DFT results

| Crystal | Space group | System | Functional | Remark | Result |
|---|---|---|---|---|---|
| tetragonal PdPt4Ru(110) surface | P4/mmm | 5.8 Å thick | optB88-vdW | - | density of states within about 0.2 eV of the Fermi level 1.443 states/eV per atom |
| GeRhTe3 | - | two-dimensional (2D) nanosheet | GGA-PBEsol | - | electron affinity 4.36 eV |
| hexagonal GaNi2La | P6_3/mmc | - | r²SCAN | - | lattice constant a 4.179 Å; lattice constant c 9.646 Å; density 7.421 g/cm³; mean distance to the nearest neighbour 2.539 Å; shortest distance between two atoms 2.446 Å |
| orthorhombic Au2Rb2SeTe(010) surface | Amm2 | 3.5 Å thick | DFT-LDA | doubtful: the cells may differ in a second way, such as a distortion that only some of them made, so their differences needn't come from the stated change | ionization potential 3.93 eV |
| orthorhombic NbHf3CN2(010) surface | Imm2 | 9.0 Å thick | vdW-DF-cx | doubtful: it includes the strain energy of another functional's geometry | surface energy 1.94 J/m² |
| AgZnGa | I4mm | Al substituting for Zn, 1 in 9 | HSE | doubtful | substitution energy 0.17 eV |
| tetragonal RhTi2 | I4/mmm | substitutional copper on the titanium site (Cu(Ti)), 1 out of 18 | r²SCAN | - | density of states within about 0.4 eV of the Fermi level 0.734 states/eV per atom |
| rhombohedral Ni3Pd2(10-11) surface | R-3m | 6.8 Å thick | GGA-PBEsol | - | work function 4.96 eV |
| CrMo2C2 | C2/m | - | r²SCAN | - | density of states within about 0.4 eV of the Fermi level 0.522 states/eV per atom; spin polarisation near the Fermi level -0.08 %; shear modulus (Hill average) 122.2 GPa; Young's modulus (Hill average) 316.5 GPa; largest spin moment on one atom 2.122 μB; Poisson's ratio (Hill average) 0.295 |
| TaV2N | C2/m | (001) surface, 8.4 Å film | MACE-MPA-0 (machine-learned potential) | - | surface energy 2.77 J/m² |
| tetragonal ZnPd4Y2Si3 | P-4m2 | substitutional cadmium on the zinc site (Cd(Zn)), 1 out of 4 | GGA-PBEsol | - | density of states within about 0.4 eV of the Fermi level 0.554 states/eV per atom |
| hexagonal Zn6HfSc2 | P6/mmm | neutral scandium on the zinc site (Sc(Zn)), 27 atoms per supercell, pure elements as reference | SevenNet-l3i5 (machine-learned potential) | - | defect formation energy 1.44 eV |